Calculated properties

formula; system; functional; remark; segregation energy from an interstitial site in bulk Mo (negative if bound) [eV]
bcc Mo Σ13 (431)[-111] symmetric tilt grain boundary containing C; minimum-energy interstitial configuration, one solute per 1.01 nm²; r2SCAN; this method missed its lab check; -1.77